Calculations on the reaction (O)2Ta(NMe2)3* + H2O → (O)2Ta(NMe2)2(OH)* + HNMe2 (co-reactant's ligand exchange; following O-H* + Ta(NMe2)5 → O-Ta(NMe2)4* + HNMe2 and then O-H* + O-Ta(NMe2)4* → (O)2Ta(NMe2)3* + HNMe2; the grafted Ta is bonded to two O of the surface) on a-SiO2 at a surface coverage of 4.1 OH/nm² (1.45 nm² cell) with r2SCAN+rVV10 (remark: one patch of a glass that a learned potential made) yield an E_HOMO − E_vac of the slab before the reaction step of -5.45 eV, a slab LUMO energy relative to vacuum before the reaction step of -1.56 eV and a change in the slab's outward dipole per supercell on going from the initial surface to the saddle point of -0.11 e Å.